Simulation summary

According to DFT (r2SCAN), tetragonal Pt$_5$InAs [P4/mmm] has an atomic volume of 16.4 Å^3/atom.
At the PET-OMat-S (machine-learned potential) level, trigonal CsInW$_2$O$_8$ [P$\bar{3}$m1] (remark: without LO-TO splitting) shows a highest phonon wavenumber at q = 0 (without LO–TO splitting) of 954 1/cm.
According to DFT-PBEsol, monoclinic InAlSTe [Pm] ((001) in-plane biaxial strain of -1%) (remark: without LO-TO splitting) has a highest phonon wavenumber at q = 0 (without LO–TO splitting) of 413 1/cm.
At the rSCAN level, cubic CoMn [Pm$\bar{3}$m] shows a magnetic moment per atom of 2.05 μB/atom.
According to PET-OMat-S (machine-learned potential), SrPtZn2 [R-3m] has a formation energy from the elements of -0.55 eV/atom.
According to hybrid DFT (HSE06), Pt3In2Te2 [R-3m] has a density of electronic states g(E) within roughly 0.2 eV on either side of the Fermi level of 0.329 states/eV per atom.
According to optB88-vdW, tetragonal Ta$_2$NbRu$_2$Cu [P4mm] has a density of electronic states g(E) within roughly 0.2 eV on either side of the Fermi level of 0.775 states/eV per atom.
At the DFT (r2SCAN) level, cubic TiMnCoSn [F$\bar{4}$3m] ((001) in-plane biaxial strain of -1.5%) shows an atomic volume of 13.4 Å^3/atom.
According to DFT (r2SCAN), tetragonal Li$_2$BaTiO$_4$ [I$\bar{4}$2m] (+1.5% axial strain in the [001] direction) has a lowest zone-center optical phonon frequency (negative if imaginary) of 140.2 1/cm, a direction-averaged optical dielectric constant of 3.477, a mean long-wavelength refractive index of 1.865 and an extraordinary minus ordinary refractive index of 0.029.
According to WC, tetragonal VCuAl [I4mm] (constrained to the TaCuAl lattice) has a density of electronic states g(E) within roughly 0.2 eV on either side of the Fermi level of 0.663 states/eV per atom and an avg. Fermi velocity v$_F$ of 2.909 10⁵ m/s.
At the DFT-PBEsol level, orthorhombic cadmium metaborate [Cccm] (-1.6% axial strain in the [100] direction) shows a ΔE vs. the undeformed cell of 3.364 meV/atom and a uniaxial stress (tension positive) of -7.188 GPa.
According to hybrid DFT (HSE06), rhombohedral Ca$_4$MgTe$_5$ [R$\bar{3}$m] (remark: doubtful: it includes the strain energy of another functional's geometry) has a formation energy from the elements of -1.66 eV/atom.